Calculated properties

1. Si<sub>0.54</sub>B<sub>0.35</sub>Mg<sub>0.11</sub>O<sub>x</sub>N<sub>y</sub> glass (N/(N+O) = 0.5): r2SCAN (remark: a learned potential made the glass) static relative permittivity 6.17
2. ZnO-GeO<sub>2</sub>-WO<sub>3</sub> glass (25 mol% GeO<sub>2</sub> and 10 mol% WO<sub>3</sub>, balance ZnO): r2SCAN+rVV10 (remark: a learned potential made the glass) density 5.418 g/cm3, E 76.2 GPa, average coordination number of the cations 4.34, avg. bond length 1.914 Å, formation energy per atom (E<sub>form</sub>) -1.76 eV/atom